Relaxed structures from a DFT study of Cl on O's site next to Mg on Ga's site in Ga2O3 (C2/m)

They can include metastable forms and reference structures, such as a clean host or a free molecule. Learned potentials proposed many of the starting structures, and made any amorphous part.

A periodic cell (ClGa67MgO101, charge +1, net moment 1 μB), relaxed in HSE06:
170
Lattice="-3.3664 -4.563 -11.2802 -1.3865 -12.168 5.6401 -10.8923 6.084 -5.6401" pbc="T T T"
Ga -13.553 1.527 -15.259
O -13.102 -4.561 -13.478
O -13.117 -1.517 -13.489
O -13.108 1.519 -13.485
Ga -10.215 -3.051 -12.941
Ga -10.209 -0.012 -12.927
O -9.21 -4.574 -12.648
O -9.217 -1.537 -12.633
Ga -13.454 -6.08 -12.325
Ga -13.457 -3.032 -12.337
Ga -13.455 0.002 -12.331
O -11.541 -6.08 -11.655
O -5.396 -4.564 -11.663
O -11.569 -3.036 -11.653
O -11.562 -0.005 -11.643
O -7.442 -6.075 -11.041
O -7.45 -3.061 -10.956
O -13.614 -7.601 -10.922
O -13.628 -4.574 -10.922
O -13.624 -1.519 -10.925
Ga -5.546 -3.045 -10.253
Ga -11.706 -10.651 -10.227
Ga -11.762 -7.63 -10.241
Ga -5.546 -6.079 -10.246
Ga -11.786 -4.549 -10.24
Ga -11.747 -1.507 -10.246
Ga -11.724 1.519 -10.236
Ga -8.979 -6.097 -10.082
O -9.859 -4.53 -9.965
O -9.847 -7.657 -9.95
O -3.647 -6.072 -9.926
O -9.823 -1.508 -9.909
O -9.814 1.505 -9.893
Ga -8.849 -3.026 -9.79
Ga -8.789 -9.133 -9.587
Ga -8.81 0 -9.596
O -12.044 -12.168 -9.063
O -12.064 -9.137 -9.069
O -5.854 -7.608 -9.095
O -12.051 -6.093 -9.097
O -5.874 -4.54 -9.081
O -12.089 -3.024 -9.093
O -5.945 -1.546 -9.073
O -12.069 0.001 -9.075
O -12.047 3.042 -9.084
Cl -8.035 -6.092 -8.051
O -8.432 -2.972 -7.917
O -8.346 -12.189 -7.847
O -8.38 -9.152 -7.796
O -8.366 0.019 -7.819
Ga -5.471 -10.654 -7.296
Ga -11.59 -9.134 -7.301
Ga -5.459 -7.619 -7.296
Ga -11.589 -6.071 -7.321
Ga -5.439 -4.552 -7.278
Ga -11.632 -3.043 -7.318
Ga -5.434 -1.511 -7.31
Ga -11.597 0.001 -7.307
Ga -11.587 3.043 -7.31
O -10.625 -4.541 -7.088
O -4.473 -12.169 -7.012
O -10.607 -10.659 -6.993
O -4.474 -9.138 -7.008
O -10.591 -7.602 -7.028
O -4.48 -6.091 -7.008
O -4.449 -3.028 -7.014
O -10.594 -1.534 -7.039
O -10.605 1.52 -7.012
O -10.592 4.558 -7.019
Ga -8.682 -13.704 -6.707
Ga -8.695 -10.702 -6.674
Ga -2.535 -3.039 -6.698
Ga -8.693 1.554 -6.67
Ga -8.723 -1.409 -6.565
Ga -8.756 -7.759 -6.485
Mg -8.789 -4.495 -6.417
O -6.798 -13.702 -6.005
O -6.809 -10.666 -5.989
O -12.931 -9.131 -6.007
O -6.802 -7.651 -5.978
O -12.92 -6.083 -6.012
O -6.771 -4.524 -5.969
O -6.806 -1.518 -6.042
O -6.794 1.523 -5.994
O -8.86 -12.193 -5.265
O -2.715 -4.562 -5.284
O -2.694 -1.515 -5.301
O -8.847 3.05 -5.266
O -8.867 -9.193 -5.206
O -8.852 -6.18 -5.241
O -8.86 -2.908 -5.228
O -8.856 0.047 -5.247
Ga -6.97 -12.181 -4.588
Ga -6.938 -9.147 -4.553
Ga -13.096 -7.606 -4.603
Ga -6.954 -6.087 -4.576
Ga -6.941 -3.04 -4.607
Ga -6.937 0.029 -4.596
Ga -6.956 3.052 -4.582
O -5.033 -15.205 -4.279
O -5.06 -12.179 -4.262
O -5.038 -9.135 -4.258
O -11.185 -7.619 -4.277
O -5.048 -6.089 -4.263
O -11.145 -4.558 -4.303
O -5.037 -3.038 -4.268
O -11.2 -1.497 -4.273
O -5.034 0.007 -4.287
O -11.186 1.529 -4.278
Ga -4.056 -13.687 -3.979
Ga -4.07 -10.66 -3.973
Ga -4.059 -7.608 -3.972
Ga -10.204 -6.101 -3.955
Ga -4.06 -4.567 -3.994
Ga -10.214 -3.009 -3.955
Ga -4.046 -1.519 -4.028
Ga -10.215 0.016 -3.959
Ga -10.204 3.049 -3.982
Ga -10.236 -9.145 -3.931
O -7.278 -1.5 -3.473
O -7.295 -10.666 -3.418
O -7.279 -7.615 -3.417
O -7.312 -4.554 -3.43
O -7.291 1.527 -3.431
O -3.557 -1.525 -2.269
O -3.579 -13.686 -2.214
O -3.582 -10.647 -2.209
O -9.73 -9.115 -2.182
O -3.603 -7.603 -2.198
O -9.739 -6.087 -2.193
O -3.601 -4.574 -2.217
O -9.739 -3.032 -2.194
O -3.582 1.523 -2.236
Ga -6.84 -4.549 -1.653
Ga -6.866 -1.513 -1.711
Ga -6.833 -10.647 -1.646
Ga -6.831 -7.6 -1.643
O -5.836 -12.165 -1.375
O -5.847 -9.127 -1.361
O -5.854 -6.071 -1.36
O -11.981 -4.562 -1.38
O -5.849 -3.015 -1.369
Ga -3.916 -12.167 -1.056
Ga -3.903 -3.045 -1.11
Ga -3.89 -0.011 -1.135
Ga -3.935 -9.126 -1.047
Ga -10.071 -7.595 -1.023
Ga -3.942 -6.083 -1.04
Ga -10.074 -4.565 -1.048
O -2.05 -9.114 -0.36
O -2.046 -6.08 -0.367
O -8.195 -4.565 -0.367
O -2.041 -3.036 -0.382
O -8.176 -7.601 -0.348
O -4.083 -10.647 0.351
O -4.101 -7.6 0.367
O -10.231 -6.083 0.368
O -4.099 -4.546 0.373
Ga -2.186 -10.645 1.034
Ga -2.205 -4.564 1.035
Ga -2.22 -7.598 1.052
O -6.43 -9.124 1.372
O -6.427 -6.078 1.39
Ga -5.431 -10.639 1.63
Ga -5.446 -7.603 1.658
O -2.516 -12.162 2.192
O -2.528 -9.131 2.2
O -2.561 -6.077 2.208
Ga -2.064 -12.171 3.967
Ga -2.084 -9.13 3.978

A periodic cell (ClGa67MgO101), relaxed in HSE06:
170
Lattice="-3.3664 -4.563 -11.2802 -1.3865 -12.168 5.6401 -10.8923 6.084 -5.6401" pbc="T T T"
Ga -13.558 1.525 -15.262
O -13.101 -4.567 -13.49
O -13.116 -1.518 -13.491
O -13.113 1.518 -13.486
Ga -10.201 -3.054 -12.932
Ga -10.211 -0.011 -12.934
O -9.216 -1.53 -12.651
O -9.207 -4.581 -12.642
Ga -13.447 -6.081 -12.329
Ga -13.443 -3.038 -12.342
Ga -13.457 0 -12.329
O -11.537 -6.082 -11.65
O -5.396 -4.566 -11.662
O -11.567 -3.037 -11.66
O -11.562 0 -11.648
O -7.44 -6.081 -11.032
O -13.614 -7.604 -10.92
O -13.612 -4.572 -10.925
O -7.461 -3.056 -10.919
O -13.612 -1.516 -10.925
Ga -11.705 -10.653 -10.232
Ga -11.764 -7.626 -10.238
Ga -5.536 -6.084 -10.247
Ga -11.76 -4.54 -10.233
Ga -5.565 -3.041 -10.239
Ga -11.72 -1.512 -10.242
Ga -11.728 1.519 -10.239
Ga -8.985 -6.076 -10.079
O -9.845 -4.508 -9.956
O -9.847 -7.647 -9.947
O -3.634 -6.084 -9.935
O -9.81 -1.517 -9.927
O -9.818 1.51 -9.905
Ga -8.792 -9.124 -9.585
Ga -8.791 -3.018 -9.592
Ga -8.821 -0.004 -9.614
O -12.045 -12.171 -9.071
O -12.064 -9.139 -9.07
O -5.835 -7.616 -9.094
O -12.055 -6.092 -9.095
O -5.841 -4.559 -9.088
O -12.089 -3.021 -9.087
O -5.891 -1.517 -9.085
O -12.069 0.005 -9.078
O -12.048 3.045 -9.085
Cl -8.021 -6.109 -8.055
O -8.32 -2.959 -7.855
O -8.349 -12.192 -7.84
O -8.385 -9.149 -7.794
O -8.351 0.03 -7.847
Ga -5.46 -10.655 -7.297
Ga -11.595 -9.137 -7.3
Ga -5.449 -7.621 -7.293
Ga -11.601 -6.074 -7.314
Ga -5.461 -4.55 -7.278
Ga -11.606 -3.04 -7.313
Ga -5.455 -1.514 -7.306
Ga -11.601 0.004 -7.305
Ga -11.584 3.045 -7.312
O -10.65 -4.56 -7.056
O -4.468 -12.172 -7.01
O -10.609 -10.659 -6.998
O -4.463 -9.14 -7.006
O -10.598 -7.606 -7.028
O -4.48 -6.088 -7.006
O -4.46 -3.031 -7.014
O -10.619 -1.514 -7.014
O -10.607 1.524 -7.019
O -10.592 4.561 -7.024
Ga -8.692 -13.708 -6.674
Ga -8.692 -10.7 -6.674
Ga -2.55 -3.04 -6.697
Ga -8.687 -1.501 -6.696
Ga -8.693 1.525 -6.672
Ga -8.761 -7.748 -6.481
Mg -8.76 -4.414 -6.522
O -6.797 -13.696 -6.007
O -6.8 -10.66 -5.993
O -12.938 -9.13 -6.01
O -6.795 -7.659 -5.98
O -12.935 -6.094 -6.006
O -6.781 -1.49 -6.005
O -6.787 1.533 -5.998
O -6.751 -4.552 -5.937
O -8.854 -12.181 -5.269
O -8.849 -6.168 -5.261
O -2.72 -4.559 -5.282
O -2.705 -1.521 -5.296
O -8.848 0.027 -5.284
O -8.843 3.044 -5.269
O -8.866 -9.189 -5.206
O -8.847 -2.923 -5.206
Ga -6.954 -12.17 -4.591
Ga -6.926 -9.137 -4.558
Ga -13.1 -7.603 -4.604
Ga -6.955 -6.071 -4.588
Ga -6.957 -3.039 -4.602
Ga -6.949 0.01 -4.614
Ga -6.955 3.04 -4.585
O -5.033 -15.208 -4.287
O -5.04 -12.166 -4.273
O -5.022 -9.13 -4.256
O -11.185 -7.615 -4.278
O -5.042 -6.093 -4.251
O -11.158 -4.559 -4.28
O -5.044 -3.036 -4.254
O -11.203 -1.507 -4.255
O -5.036 0.013 -4.275
O -11.175 1.514 -4.281
Ga -4.063 -13.688 -3.98
Ga -4.049 -10.653 -3.973
Ga -4.042 -7.604 -3.969
Ga -10.193 -6.095 -3.973
Ga -4.067 -4.564 -3.991
Ga -10.202 -3.017 -3.96
Ga -4.055 -1.514 -4.017
Ga -10.187 -0.002 -3.989
Ga -10.196 3.036 -3.985
Ga -10.236 -9.144 -3.931
O -7.286 -1.502 -3.458
O -7.277 -10.653 -3.423
O -7.276 -7.608 -3.422
O -7.311 -4.557 -3.414
O -7.286 1.517 -3.43
O -3.561 -1.518 -2.259
O -3.587 -13.689 -2.214
O -3.581 -10.648 -2.203
O -9.735 -9.122 -2.182
O -3.597 -7.599 -2.192
O -9.74 -6.09 -2.2
O -3.601 -4.57 -2.212
O -9.738 -3.037 -2.19
O -3.588 1.526 -2.219
Ga -6.861 -1.516 -1.706
Ga -6.828 -10.645 -1.647
Ga -6.828 -7.599 -1.649
Ga -6.836 -4.55 -1.646
O -5.839 -12.167 -1.374
O -5.841 -9.123 -1.364
O -5.85 -6.072 -1.35
O -11.983 -4.563 -1.38
O -5.847 -3.018 -1.359
Ga -3.928 -12.17 -1.051
Ga -10.075 -4.569 -1.052
Ga -3.902 -3.039 -1.105
Ga -3.897 0.001 -1.105
Ga -3.928 -9.125 -1.042
Ga -10.07 -7.601 -1.028
Ga -3.941 -6.08 -1.033
O -2.049 -9.115 -0.357
O -8.174 -7.6 -0.354
O -2.052 -6.071 -0.361
O -8.194 -4.569 -0.363
O -2.037 -3.037 -0.382
O -4.088 -10.645 0.358
O -4.1 -7.597 0.372
O -10.232 -6.085 0.365
O -4.099 -4.542 0.379
Ga -2.188 -10.643 1.035
Ga -2.197 -4.571 1.037
Ga -2.214 -7.603 1.052
O -6.427 -9.121 1.37
O -6.425 -6.075 1.393
Ga -5.433 -10.638 1.645
Ga -5.443 -7.602 1.666
O -2.527 -12.163 2.194
O -2.538 -9.132 2.203
O -2.561 -6.08 2.211
Ga -2.069 -12.17 3.967
Ga -2.088 -9.131 3.978

A periodic cell (ClGa67MgO101, charge +1, net moment 1 μB), relaxed in DD-r2SCAN (26.5% exact exchange):
170
Lattice="-3.3153 -4.5262 -11.2031 -1.3831 -12.0698 5.6015 -10.7797 6.0349 -5.6015" pbc="T T T"
Ga -13.394 1.515 -15.153
O -12.944 -4.525 -13.383
O -12.962 -1.505 -13.395
O -12.954 1.507 -13.391
Ga -10.101 -3.027 -12.851
Ga -10.095 -0.012 -12.837
O -9.099 -4.538 -12.56
O -9.106 -1.525 -12.546
Ga -13.304 -6.032 -12.238
Ga -13.306 -3.008 -12.249
Ga -13.305 0.002 -12.245
O -11.408 -6.031 -11.568
O -5.322 -4.526 -11.578
O -11.436 -3.011 -11.568
O -11.431 -0.005 -11.558
O -7.353 -6.025 -10.963
O -7.362 -3.038 -10.884
O -13.48 -1.507 -10.853
O -13.47 -7.539 -10.85
O -13.483 -4.537 -10.849
Ga -11.579 -10.565 -10.156
Ga -11.636 -7.57 -10.168
Ga -5.48 -6.03 -10.174
Ga -11.661 -4.512 -10.166
Ga -5.476 -3.02 -10.182
Ga -11.621 -1.494 -10.174
Ga -11.598 1.507 -10.165
Ga -8.883 -6.049 -10.018
O -9.741 -7.599 -9.878
O -3.597 -6.023 -9.854
O -9.754 -4.491 -9.895
O -9.716 -1.494 -9.836
O -9.707 1.493 -9.821
Ga -8.748 -3.001 -9.729
Ga -8.684 -9.06 -9.519
Ga -8.706 0.001 -9.528
O -11.923 -12.07 -8.998
O -11.945 -9.065 -9.005
O -5.786 -7.548 -9.03
O -11.929 -6.045 -9.032
O -5.806 -4.501 -9.016
O -11.969 -2.998 -9.028
O -5.882 -1.534 -9.008
O -11.948 0.002 -9.01
O -11.926 3.018 -9.019
Cl -7.949 -6.042 -7.997
O -8.328 -2.946 -7.866
O -8.246 -12.09 -7.792
O -8.266 0.019 -7.764
O -8.279 -9.079 -7.742
Ga -5.391 -13.583 -7.251
Ga -11.472 -6.022 -7.268
Ga -11.515 -3.017 -7.266
Ga -5.372 -1.497 -7.258
Ga -11.479 0.001 -7.255
Ga -11.469 3.018 -7.258
Ga -5.412 -10.568 -7.244
Ga -11.474 -9.062 -7.25
Ga -5.398 -7.559 -7.244
Ga -5.377 -4.515 -7.226
O -4.416 -12.07 -6.965
O -4.416 -9.066 -6.96
O -10.479 -7.542 -6.979
O -4.423 -6.042 -6.96
O -10.513 -4.503 -7.042
O -4.391 -3.003 -6.965
O -10.479 -1.521 -6.994
O -10.49 1.508 -6.965
O -10.477 4.521 -6.973
O -10.493 -10.573 -6.946
Ga -8.585 -13.593 -6.66
Ga -8.6 -10.615 -6.625
Ga -2.498 -3.014 -6.649
Ga -8.597 1.542 -6.622
Ga -8.63 -1.395 -6.517
Ga -8.66 -7.696 -6.443
Mg -8.696 -4.461 -6.371
O -6.721 -13.59 -5.958
O -12.796 -9.057 -5.96
O -12.785 -6.034 -5.964
O -6.729 -1.504 -5.997
O -6.731 -10.581 -5.943
O -6.725 -7.59 -5.934
O -6.694 -4.487 -5.924
O -6.716 1.512 -5.948
O -2.662 -1.503 -5.265
O -8.77 -12.096 -5.23
O -8.777 -9.121 -5.173
O -8.761 -6.132 -5.206
O -2.684 -4.525 -5.249
O -8.77 -2.882 -5.195
O -8.765 0.049 -5.212
O -8.757 3.026 -5.232
Ga -6.898 -12.084 -4.554
Ga -12.966 -7.544 -4.569
Ga -6.87 -3.015 -4.575
Ga -6.865 0.029 -4.565
Ga -6.868 -9.074 -4.521
Ga -6.882 -6.038 -4.544
Ga -6.884 3.028 -4.55
O -11.035 -4.521 -4.267
O -4.98 0.007 -4.252
O -4.978 -15.082 -4.246
O -5.007 -12.081 -4.228
O -4.986 -9.061 -4.224
O -11.075 -7.557 -4.243
O -4.995 -6.04 -4.23
O -4.985 -3.013 -4.233
O -11.089 -1.484 -4.238
O -11.074 1.516 -4.244
Ga -4.011 -4.531 -3.964
Ga -3.996 -1.507 -3.997
Ga -10.096 3.025 -3.952
Ga -4.005 -13.576 -3.949
Ga -4.021 -10.574 -3.943
Ga -10.127 -9.071 -3.903
Ga -4.009 -7.547 -3.943
Ga -10.097 -6.052 -3.926
Ga -10.106 -2.985 -3.926
Ga -10.105 0.017 -3.928
O -7.228 -10.582 -3.392
O -7.212 -7.554 -3.392
O -7.245 -4.516 -3.404
O -7.212 -1.487 -3.448
O -7.224 1.515 -3.406
O -3.513 -1.513 -2.25
O -3.533 -13.575 -2.197
O -3.535 -10.56 -2.193
O -9.625 -9.041 -2.166
O -3.557 -7.541 -2.182
O -9.634 -6.038 -2.177
O -3.556 -4.537 -2.2
O -9.633 -3.007 -2.178
O -3.536 1.511 -2.22
Ga -6.805 -1.501 -1.7
Ga -6.771 -10.56 -1.633
Ga -6.769 -7.538 -1.631
Ga -6.777 -4.511 -1.64
O -5.775 -12.065 -1.365
O -5.787 -9.052 -1.353
O -5.794 -6.021 -1.351
O -11.862 -4.525 -1.371
O -5.79 -2.989 -1.358
Ga -3.863 -3.021 -1.099
Ga -3.848 -0.01 -1.124
Ga -3.874 -12.067 -1.046
Ga -3.894 -9.052 -1.037
Ga -9.972 -7.533 -1.014
Ga -3.901 -6.034 -1.031
Ga -9.975 -4.528 -1.039
O -2.028 -9.039 -0.351
O -2.024 -6.03 -0.359
O -8.115 -4.529 -0.359
O -2.018 -3.012 -0.374
O -8.096 -7.54 -0.34
O -4.047 -10.56 0.347
O -4.066 -7.538 0.363
O -10.137 -6.034 0.363
O -4.064 -4.508 0.368
Ga -2.169 -10.558 1.029
Ga -2.202 -7.536 1.046
Ga -2.186 -4.527 1.029
O -6.374 -9.05 1.368
O -6.371 -6.029 1.385
Ga -5.378 -10.553 1.621
Ga -5.392 -7.542 1.649
O -2.505 -12.064 2.18
O -2.516 -9.057 2.188
O -2.549 -6.028 2.195
Ga -2.055 -12.073 3.942

A periodic cell (ClGa67MgO101), relaxed in DD-r2SCAN (26.5% exact exchange):
170
Lattice="-3.3153 -4.5262 -11.2031 -1.3831 -12.0698 5.6015 -10.7797 6.0349 -5.6015" pbc="T T T"
Ga -13.4 1.512 -15.156
O -12.945 -4.531 -13.396
O -12.963 -1.505 -13.398
O -12.959 1.507 -13.393
Ga -10.087 -3.03 -12.842
Ga -10.098 -0.011 -12.845
O -9.097 -4.545 -12.555
O -9.106 -1.518 -12.564
Ga -13.294 -3.014 -12.256
Ga -13.299 -6.031 -12.241
Ga -13.309 0 -12.243
O -11.404 -6.033 -11.564
O -5.323 -4.528 -11.578
O -11.436 -3.011 -11.574
O -11.432 0 -11.564
O -7.351 -6.032 -10.954
O -13.468 -4.535 -10.852
O -13.468 -1.504 -10.853
O -13.47 -7.542 -10.848
O -7.375 -3.032 -10.846
Ga -11.58 -10.567 -10.161
Ga -11.638 -7.565 -10.166
Ga -5.47 -6.035 -10.175
Ga -11.635 -4.502 -10.16
Ga -5.496 -3.016 -10.169
Ga -11.594 -1.499 -10.172
Ga -11.602 1.507 -10.168
Ga -8.888 -6.027 -10.015
O -9.741 -7.588 -9.877
O -3.585 -6.035 -9.865
O -9.74 -4.468 -9.886
O -9.703 -1.505 -9.854
O -9.711 1.497 -9.833
Ga -8.688 -9.051 -9.518
Ga -8.687 -2.995 -9.524
Ga -8.717 -0.005 -9.546
O -11.925 -12.072 -9.007
O -11.945 -9.066 -9.006
O -5.769 -7.557 -9.029
O -11.934 -6.043 -9.031
O -5.774 -4.521 -9.025
O -11.97 -2.995 -9.023
O -5.827 -1.505 -9.021
O -11.949 0.005 -9.014
O -11.928 3.021 -9.021
Cl -7.935 -6.058 -8.002
O -8.249 -12.092 -7.785
O -8.217 -2.933 -7.8
O -8.25 0.029 -7.792
O -8.285 -9.075 -7.74
Ga -5.396 -13.583 -7.251
Ga -11.485 -6.026 -7.263
Ga -11.49 -3.013 -7.261
Ga -5.398 -1.502 -7.256
Ga -11.484 0.005 -7.254
Ga -11.467 3.021 -7.261
Ga -5.402 -10.569 -7.247
Ga -11.48 -9.064 -7.25
Ga -5.389 -7.56 -7.241
Ga -5.402 -4.512 -7.228
O -4.413 -12.074 -6.964
O -10.496 -10.573 -6.951
O -4.407 -9.068 -6.959
O -10.487 -7.546 -6.98
O -4.425 -6.038 -6.958
O -10.539 -4.522 -7.009
O -4.405 -3.005 -6.966
O -10.504 -1.5 -6.967
O -10.492 1.512 -6.973
O -10.478 4.525 -6.978
Ga -8.597 -13.596 -6.627
Ga -8.598 -10.613 -6.626
Ga -2.514 -3.015 -6.649
Ga -8.592 -1.488 -6.646
Ga -8.597 1.514 -6.624
Mg -8.665 -4.378 -6.476
Ga -8.666 -7.684 -6.439
O -6.721 -13.585 -5.961
O -12.805 -9.057 -5.963
O -12.801 -6.045 -5.959
O -6.704 -1.477 -5.958
O -6.711 1.521 -5.952
O -6.724 -10.574 -5.947
O -6.719 -7.597 -5.935
O -6.674 -4.514 -5.892
O -2.674 -1.508 -5.261
O -8.765 -12.083 -5.234
O -8.776 -9.116 -5.174
O -8.759 -6.119 -5.226
O -2.689 -4.522 -5.249
O -8.758 -2.896 -5.172
O -8.758 0.028 -5.249
O -8.753 3.02 -5.235
Ga -6.883 -12.072 -4.558
Ga -12.971 -7.542 -4.571
Ga -6.885 -6.022 -4.556
Ga -6.886 -3.014 -4.57
Ga -6.877 0.011 -4.581
Ga -6.884 3.016 -4.552
Ga -6.857 -9.064 -4.527
O -4.98 -15.084 -4.255
O -4.988 -12.067 -4.24
O -4.971 -9.056 -4.223
O -11.074 -7.554 -4.245
O -4.991 -6.044 -4.218
O -11.05 -4.522 -4.245
O -4.992 -3.01 -4.219
O -11.093 -1.494 -4.221
O -4.983 0.014 -4.241
O -11.063 1.5 -4.249
Ga -4.014 -13.577 -3.951
Ga -4.019 -4.527 -3.962
Ga -4.006 -1.501 -3.986
Ga -10.078 -0.003 -3.958
Ga -10.089 3.012 -3.956
Ga -4.001 -10.567 -3.944
Ga -10.127 -9.071 -3.903
Ga -3.993 -7.542 -3.94
Ga -10.087 -6.045 -3.944
Ga -10.097 -2.993 -3.93
O -7.211 -10.568 -3.398
O -7.211 -7.546 -3.398
O -7.244 -4.519 -3.389
O -7.221 -1.488 -3.433
O -7.22 1.506 -3.403
O -3.542 -13.578 -2.197
O -3.537 -10.562 -2.187
O -9.631 -9.049 -2.167
O -3.553 -7.538 -2.176
O -9.637 -6.041 -2.185
O -3.557 -4.533 -2.197
O -9.634 -3.012 -2.174
O -3.517 -1.505 -2.24
O -3.544 1.515 -2.203
Ga -6.802 -1.503 -1.694
Ga -6.766 -10.559 -1.635
Ga -6.767 -7.537 -1.637
Ga -6.774 -4.513 -1.634
O -5.78 -12.068 -1.366
O -5.782 -9.049 -1.356
O -11.866 -4.525 -1.373
O -5.792 -6.022 -1.343
O -5.788 -2.992 -1.349
Ga -3.862 -3.015 -1.094
Ga -3.857 0.002 -1.094
Ga -3.889 -12.071 -1.042
Ga -3.889 -9.051 -1.034
Ga -9.971 -7.54 -1.02
Ga -3.901 -6.031 -1.025
Ga -9.977 -4.532 -1.043
O -2.03 -6.022 -0.354
O -8.115 -4.532 -0.356
O -2.014 -3.013 -0.374
O -2.028 -9.041 -0.35
O -8.095 -7.538 -0.347
O -4.053 -10.559 0.353
O -4.066 -7.536 0.367
O -10.139 -6.036 0.359
O -4.064 -4.504 0.373
Ga -2.173 -10.557 1.028
Ga -2.198 -7.541 1.046
Ga -2.179 -4.534 1.03
O -6.372 -9.047 1.365
O -6.37 -6.026 1.387
Ga -5.381 -10.551 1.636
Ga -5.391 -7.54 1.657
O -2.516 -12.065 2.181
O -2.528 -9.058 2.19
O -2.551 -6.031 2.197
Ga -2.061 -12.071 3.941

A periodic cell (ClGa67MgO101), relaxed in r2SCAN:
170
Lattice="-3.3555 -4.5596 -11.2827 -1.3864 -12.1589 5.6413 -10.8701 6.0794 -5.6413" pbc="T T T"
Ga -13.522 1.524 -15.261
O -13.054 -4.564 -13.491
O -13.071 -1.516 -13.492
O -13.067 1.518 -13.487
Ga -10.182 -3.052 -12.936
Ga -10.193 -0.011 -12.939
O -9.193 -1.529 -12.656
O -9.183 -4.577 -12.646
Ga -13.417 -6.076 -12.331
Ga -13.412 -3.036 -12.344
Ga -13.427 0 -12.331
O -5.378 -4.562 -11.657
O -11.539 -3.034 -11.654
O -11.508 -6.077 -11.643
O -11.534 0 -11.644
O -7.423 -6.076 -11.034
O -13.589 -7.597 -10.928
O -13.587 -4.567 -10.932
O -7.446 -3.055 -10.925
O -13.587 -1.515 -10.933
Ga -11.682 -10.644 -10.233
Ga -11.742 -7.62 -10.237
Ga -5.522 -6.079 -10.246
Ga -11.739 -4.536 -10.232
Ga -5.55 -3.038 -10.24
Ga -11.696 -1.511 -10.243
Ga -11.704 1.518 -10.239
Ga -8.972 -6.071 -10.085
O -9.828 -4.5 -9.95
O -9.831 -7.644 -9.942
O -3.624 -6.079 -9.933
O -9.79 -1.516 -9.922
O -9.798 1.509 -9.902
Ga -8.767 -9.118 -9.584
Ga -8.765 -3.015 -9.588
Ga -8.797 -0.005 -9.612
O -12.038 -12.161 -9.072
O -12.059 -9.133 -9.071
O -5.831 -7.613 -9.094
O -12.048 -6.087 -9.095
O -5.837 -4.554 -9.088
O -12.083 -3.018 -9.087
O -5.893 -1.516 -9.085
O -12.061 0.005 -9.079
O -12.041 3.043 -9.085
Cl -8.006 -6.104 -8.06
O -8.285 -2.959 -7.853
O -8.314 -12.181 -7.84
O -8.35 -9.141 -7.795
O -8.314 0.029 -7.847
Ga -5.453 -10.647 -7.301
Ga -11.578 -9.13 -7.304
Ga -5.44 -7.616 -7.295
Ga -11.584 -6.069 -7.317
Ga -5.452 -4.545 -7.279
Ga -11.588 -3.037 -7.315
Ga -5.449 -1.513 -7.309
Ga -11.582 0.004 -7.308
Ga -11.565 3.043 -7.315
O -10.627 -4.556 -7.061
O -4.456 -12.163 -7.016
O -10.586 -10.65 -7.003
O -4.451 -9.135 -7.01
O -10.578 -7.601 -7.033
O -4.468 -6.083 -7.01
O -4.448 -3.027 -7.018
O -10.595 -1.512 -7.018
O -10.582 1.522 -7.025
O -10.567 4.558 -7.03
Ga -8.673 -13.696 -6.675
Ga -8.673 -10.69 -6.674
Ga -2.542 -3.037 -6.697
Ga -8.668 -1.501 -6.695
Ga -8.672 1.524 -6.673
Ga -8.743 -7.738 -6.487
Mg -8.741 -4.415 -6.524
O -6.78 -13.685 -6
O -6.783 -10.651 -5.987
O -12.911 -9.123 -6.003
O -6.779 -7.651 -5.975
O -12.908 -6.089 -5.999
O -6.764 -1.491 -5.998
O -6.77 1.531 -5.992
O -6.736 -4.548 -5.934
O -8.84 -12.172 -5.274
O -8.835 -6.159 -5.267
O -2.717 -4.556 -5.288
O -2.702 -1.519 -5.3
O -8.832 0.026 -5.29
O -8.828 3.042 -5.275
O -8.851 -9.183 -5.213
O -8.833 -2.922 -5.212
Ga -6.941 -12.161 -4.589
Ga -6.915 -9.13 -4.558
Ga -13.077 -7.597 -4.602
Ga -6.943 -6.067 -4.588
Ga -6.945 -3.036 -4.601
Ga -6.936 0.011 -4.612
Ga -6.942 3.038 -4.584
O -5.023 -15.195 -4.283
O -5.032 -12.156 -4.268
O -5.015 -9.122 -4.251
O -11.165 -7.609 -4.274
O -11.14 -4.556 -4.274
O -5.028 0.013 -4.268
O -11.153 1.511 -4.277
O -5.034 -6.089 -4.246
O -5.037 -3.033 -4.246
O -11.184 -1.505 -4.249
Ga -4.05 -13.676 -3.976
Ga -4.037 -10.644 -3.969
Ga -4.028 -7.598 -3.966
Ga -10.169 -6.09 -3.97
Ga -4.054 -4.561 -3.988
Ga -10.179 -3.015 -3.957
Ga -4.043 -1.513 -4.012
Ga -10.161 -0.003 -3.985
Ga -10.172 3.034 -3.982
Ga -10.211 -9.137 -3.929
O -7.29 -1.5 -3.456
O -7.28 -10.645 -3.422
O -7.28 -7.602 -3.422
O -7.313 -4.553 -3.415
O -7.289 1.517 -3.428
O -3.537 -1.516 -2.256
O -3.563 -13.678 -2.212
O -3.558 -10.639 -2.202
O -9.698 -9.116 -2.182
O -3.574 -7.593 -2.191
O -9.704 -6.086 -2.2
O -3.577 -4.567 -2.212
O -9.702 -3.034 -2.189
O -3.565 1.527 -2.218
Ga -6.821 -7.592 -1.651
Ga -6.854 -1.514 -1.706
Ga -6.82 -10.637 -1.649
Ga -6.829 -4.546 -1.649
O -5.827 -12.157 -1.377
O -5.828 -9.115 -1.368
O -5.838 -6.066 -1.354
O -11.959 -4.559 -1.385
O -5.834 -3.015 -1.361
Ga -10.056 -4.565 -1.052
Ga -3.893 -3.037 -1.103
Ga -3.888 0.002 -1.103
Ga -3.921 -12.16 -1.05
Ga -3.921 -9.118 -1.042
Ga -10.049 -7.596 -1.029
Ga -3.933 -6.075 -1.033
O -2.046 -6.067 -0.354
O -8.177 -4.565 -0.357
O -2.029 -3.035 -0.375
O -2.043 -9.108 -0.35
O -8.157 -7.595 -0.347
O -4.085 -10.637 0.354
O -4.097 -7.591 0.368
O -10.217 -6.081 0.36
O -4.095 -4.537 0.374
Ga -2.188 -10.635 1.037
Ga -2.193 -4.567 1.038
Ga -2.213 -7.597 1.054
O -6.419 -9.114 1.377
O -6.417 -6.07 1.399
Ga -5.42 -10.629 1.651
Ga -5.43 -7.596 1.671
O -2.542 -12.154 2.196
O -2.554 -9.125 2.205
O -2.576 -6.075 2.212
Ga -2.072 -12.161 3.967
Ga -2.092 -9.124 3.977
